{"compound": "pristine Pt(111)", "system": "reaction [C5H4N]* + Ru(tmm)(CO)3 → [C5H4N]Ru(tmm)(CO)2* + CO (Ru(tmm)(CO)3 = tricarbonyl(trimethylenemethane)ruthenium) at a full inhibitor layer of pyridine (bound by pyridine → C5H4N* + ½ H2; 4.2 per nm²), less one molecule per cell,, lateral cell area: 1.67 nm²", "method": "r2SCAN+rVV10", "remark": "not checked against measurements; from a constrained structure, not a true saddle", "E_TS relative to the separated reactants [eV]": 3.05, "barrier height measured from the adsorbed state [eV]": 3.66}
{"compound": "amorphous HfO2 with 6.7 OH per nm²", "system": "reaction OctPO3H2 → C8H18O3P* + H* (by O-H scission; OctPO3H2 = octylphosphonic acid), 2.39 nm² cell", "method": "HSE06-D3(BJ)//r2SCAN+rVV10", "remark": "not checked against measurements; one patch of a glass that a learned potential made", "reaction energy with the products still adsorbed, referenced to the separated reactants [eV]": -3.09}
{"compound": "pristine Cu(110)", "system": "reaction Ru(EtCp)2 → Ru(EtCp)* + EtCp* (Ru(EtCp)2 = bis(ethylcyclopentadienyl)ruthenium), lateral cell area: 1.08 nm²", "method": "rev-vdW-DF2//r2SCAN+rVV10", "remark": "r2SCAN+rVV10 missed its lab check on barriers; the saddle covers only part of the step", "E_TS relative to the separated reactants [eV]": 0.21}
{"compound": "NiAl(110) (clean surface)", "system": "tetrakis(tert-butoxo)hafnium adsorbed, lateral cell area: 0.92 nm²", "method": "transition-state theory on rev-vdW-DF2//r2SCAN+rVV10", "remark": "not checked against measurements; crowded by its periodic images", "Arrhenius activation energy of molecular desorption at 250 °C [eV]": 1.47, "log10 of the rate coefficient for molecular desorption in s⁻¹ at 150 °C": 6.7, "log10 of the rate coefficient for molecular desorption in s⁻¹ at 250 °C": 10.0, "log10 of the rate coefficient for molecular desorption in s⁻¹ at 350 °C": 12.3}
{"compound": "amorphous Al2O3 with 7.2 OH per 100 Å² of surface", "system": "trimethylindium adsorbed on a full inhibitor layer of aniline (bound by aniline + OH* → C6H6N* + H2O; 4.5 per nm²), less one molecule per cell,, lateral cell area: 1.11 nm²", "method": "transition-state theory on rev-vdW-DF2//r2SCAN+rVV10", "remark": "not checked against measurements; one patch of a glass that a learned potential made; the slab has a lower form; with estimated vibrations", "Arrhenius activation energy of molecular desorption at 250 °C [eV]": 0.92, "log10 of the rate coefficient for molecular desorption in s⁻¹ at 150 °C": 9.5, "log10 of the rate coefficient for molecular desorption in s⁻¹ at 250 °C": 11.6, "log10 of the rate coefficient for molecular desorption in s⁻¹ at 350 °C": 13.0}
{"compound": "clean NiSi(010) (Pnma setting, b the shortest axis)", "system": "bis(ethylcyclopentadienyl)ruthenium adsorbed on a full inhibitor layer of (dimethylamino)trimethylsilane (bound by SiMe3(NMe2) → SiC5H14N* + ½ H2; 0.9 per nm²), lateral cell area: 1.13 nm²", "method": "optB88-vdW//r2SCAN+rVV10", "remark": "not checked against measurements; the slab has a lower form", "E_ads of the molecule (negative = bound) [eV]": -1.43}
{"compound": "(110)-oriented W with a (2×1) superstructure of O in threefold hollows (one O per two surface W atoms)", "system": "reaction Mo(CO)6 → Mo(CO)5* + CO*, lateral cell area: 1.13 nm²", "method": "rev-vdW-DF2//r2SCAN+rVV10", "remark": "r2SCAN+rVV10 missed its lab check on barriers", "E_TS relative to the separated reactants [eV]": -0.45}
{"compound": "TiC(100) (clean surface)", "system": "reaction Hf(NMe2)4 → Hf(NMe2)3* + NMe2* (Hf(NMe2)4 = tetrakis(dimethylamido)hafnium), lateral cell area: 1.21 nm²", "method": "rev-vdW-DF2//r2SCAN+rVV10", "remark": "r2SCAN+rVV10 missed its lab check on barriers; crowded by its periodic images", "barrier height measured from the adsorbed state [eV]": 1.04, "E_TS relative to the separated reactants [eV]": -1.27}